Computed values

formula & space group & method & remark & formation energy from the elements [eV per atom] \\
\hline
ZrV3Se8 & R-3m & r2SCAN+rVV10 & - & -0.98 \\
Ru$_3$NiPt$_2$ & R3m, #160 & optB86b-vdW & doubtful: it includes the strain energy of another functional's geometry & 0.60 \\
Ni$_4$Zr$_3$Ge$_4$ & Immm, #71 & GGA-PBEsol & - & -0.80 \\
HfWSiGe$_3$ & C2, #5 & r2SCAN+rVV10 & doubtful: it includes the strain energy of another functional's geometry & -0.15 \\